Computed values

Mg2AgGa5 (I4/mmm); DFT (r2SCAN); absorption of a small sphere in water (400 to 700 nm): 5.3 μm²/μm³; absorption of a small sphere in water (700 to 1350 nm): 1.2 μm²/μm³
Y₂RuB₁₀ (Pbam); DFT (r2SCAN); absorption of a small sphere in water (400 to 700 nm): 11 μm²/μm³; absorption of a small sphere in water (700 to 1350 nm): 4.8 μm²/μm³
Ti₄In₂BN (P3̄m1); DFT (r2SCAN); absorption of a small sphere in water (400 to 700 nm): 14 μm²/μm³; absorption of a small sphere in water (700 to 1350 nm): 4.4 μm²/μm³
Y₈Sb₃Te₄S (R3̄m); r2SCAN+rVV10; absorption of a small sphere in water (400 to 700 nm): 14 μm²/μm³; absorption of a small sphere in water (700 to 1350 nm): 16 μm²/μm³
CuGeSe₃ (C2/m); r2SCAN+rVV10; absorption of a small sphere in water (400 to 700 nm): 14 μm²/μm³; absorption of a small sphere in water (700 to 1350 nm): 5.3 μm²/μm³
Ba₅Pd₆ (Cmmm); DFT (r2SCAN); absorption of a small sphere in water (400 to 700 nm): 18 μm²/μm³; absorption of a small sphere in water (700 to 1350 nm): 7.0 μm²/μm³
ScRh₂Sn (I4/mmm); DFT (r2SCAN); absorption of a small sphere in water (400 to 700 nm): 15 μm²/μm³; absorption of a small sphere in water (700 to 1350 nm): 4.7 μm²/μm³
La₂Ga₃Si₂ (C2/m); DFT (r2SCAN); absorption of a small sphere in water (400 to 700 nm): 13 μm²/μm³; absorption of a small sphere in water (700 to 1350 nm): 4.0 μm²/μm³
LaCu5Si3 (Cmcm); DFT (r2SCAN); absorption of a small sphere in water (400 to 700 nm): 18 μm²/μm³; absorption of a small sphere in water (700 to 1350 nm): 5.0 μm²/μm³
La4Pd12P (I4mm); DFT (r2SCAN); absorption of a small sphere in water (400 to 700 nm): 12 μm²/μm³; absorption of a small sphere in water (700 to 1350 nm): 5.6 μm²/μm³
Sr2Ir3PdGa4 (P-4m2); DFT (r2SCAN); absorption of a small sphere in water (400 to 700 nm): 18 μm²/μm³; absorption of a small sphere in water (700 to 1350 nm): 5.0 μm²/μm³
Y₃RhAg₂ (P3̄m1); DFT (r2SCAN); absorption of a small sphere in water (400 to 700 nm): 27 μm²/μm³; absorption of a small sphere in water (700 to 1350 nm): 8.0 μm²/μm³
MnCoGa₂ (I4/mmm); DFT (r2SCAN); absorption of a small sphere in water (400 to 700 nm): 12 μm²/μm³; absorption of a small sphere in water (700 to 1350 nm): 3.2 μm²/μm³
HfPtIn (P6̄2c); DFT (r2SCAN); absorption of a small sphere in water (400 to 700 nm): 12 μm²/μm³; absorption of a small sphere in water (700 to 1350 nm): 3.1 μm²/μm³
titanium disilicide (Pnma); DFT (r2SCAN); absorption of a small sphere in water (400 to 700 nm): 10 μm²/μm³; absorption of a small sphere in water (700 to 1350 nm): 3.6 μm²/μm³
Ba4Ag3Sn (Pmm2); DFT (r2SCAN); absorption of a small sphere in water (400 to 700 nm): 30 μm²/μm³; absorption of a small sphere in water (700 to 1350 nm): 8.1 μm²/μm³
TaNi₂Zn (Fm3̄m); DFT (r2SCAN); absorption of a small sphere in water (400 to 700 nm): 11 μm²/μm³; absorption of a small sphere in water (700 to 1350 nm): 7.8 μm²/μm³
La₅Si₃P (P6₃/mcm); DFT (r2SCAN); absorption of a small sphere in water (400 to 700 nm): 14 μm²/μm³; absorption of a small sphere in water (700 to 1350 nm): 5.8 μm²/μm³
CuAu₄ZnAl₂ (R3̄m); DFT (r2SCAN); absorption of a small sphere in water (400 to 700 nm): 14 μm²/μm³; absorption of a small sphere in water (700 to 1350 nm): 3.5 μm²/μm³
barium boride (Pm3̄m); DFT (r2SCAN); absorption of a small sphere in water (400 to 700 nm): 5.4 μm²/μm³; absorption of a small sphere in water (700 to 1350 nm): 0.12 μm²/μm³
TiFeNiGa (F4̄3m); DFT (r2SCAN); absorption of a small sphere in water (400 to 700 nm): 10 μm²/μm³; absorption of a small sphere in water (700 to 1350 nm): 5.4 μm²/μm³
Ta₄MoIr₅ (P4/mmm); DFT (r2SCAN); absorption of a small sphere in water (400 to 700 nm): 8.5 μm²/μm³; absorption of a small sphere in water (700 to 1350 nm): 7.0 μm²/μm³
YIrSb (Pnma); DFT (r2SCAN); absorption of a small sphere in water (400 to 700 nm): 15 μm²/μm³; absorption of a small sphere in water (700 to 1350 nm): 7.7 μm²/μm³
B2 cobalt monoaluminide; DFT (r2SCAN); absorption of a small sphere in water (400 to 700 nm): 18 μm²/μm³; absorption of a small sphere in water (700 to 1350 nm): 6.3 μm²/μm³